Simulation summary

* LaHg (space group Cmcm): r2SCAN net magnetic moment μ 0.18 μB/atom
* Zr3NbO8 (space group I-42m): r2SCAN net magnetic moment μ 0.00 μB/atom
* Dy2O3 (space group R-3c): r2SCAN (remark: 4f moments left out) net magnetic moment μ 0.00 μB/atom
* LiLuS2 (space group P-3m1): r2SCAN+rVV10 net magnetic moment μ 0.00 μB/atom
* LiAlO2 (space group Cccm): r2SCAN net magnetic moment μ 0.00 μB/atom
* EuTa2NbO6 (space group Immm): r2SCAN net magnetic moment μ 0.70 μB/atom
* ordered Mg0.5Cd0.5As2 (space group F222): r2SCAN net magnetic moment μ 0.00 μB/atom
* Cs2HfF6 (space group P-3m1): PBEsol net magnetic moment μ 0.00 μB/atom
* CsFeCr4Se8 (space group C2/m): r2SCAN (remark: the magnetic order is undecided) net magnetic moment μ 0.00 μB/atom
* Sc2Ru (space group I4/mmm): PBE net magnetic moment μ 0.00 μB/atom
* U2TaC3 (space group P-3m1): r2SCAN net magnetic moment μ 0.00 μB/atom
* LiScZnP2 (space group P3m1): r2SCAN net magnetic moment μ 0.00 μB/atom
* SrZn2As2 (space group I4/mmm): r2SCAN net magnetic moment μ 0.00 μB/atom
* ThNF (space group R-3m): optB86b-vdW net magnetic moment μ 0.00 μB/atom
* MgCu2-type SrAl2: r2SCAN net magnetic moment μ 0.00 μB/atom
* KLi2As (space group Pmmn): r2SCAN+rVV10 net magnetic moment μ 0.00 μB/atom
* LiSmSe2 (space group I41/amd): r2SCAN (remark: 4f moments left out) net magnetic moment μ 0.00 μB/atom
* δ-AuSn (space group P63/mmc): r2SCAN+rVV10 net magnetic moment μ 0.00 μB/atom
* Cu3OCl4 (space group P2/c): rev-vdW-DF2 net magnetic moment μ 0.00 μB/atom
* Hg2InGa3Te8 (space group C2): r2SCAN+rVV10 net magnetic moment μ 0.00 μB/atom
* InS (space group C2/c): PBE net magnetic moment μ 0.00 μB/atom
* La2NiCoO6 (space group R-3): HSE06 net magnetic moment μ 0.30 μB/atom
* Li4Mg3V2N6 (space group C2/m): r2SCAN+rVV10 net magnetic moment μ 0.00 μB/atom
* Li2AuBi (space group F-43m): PBEsol net magnetic moment μ 0.00 μB/atom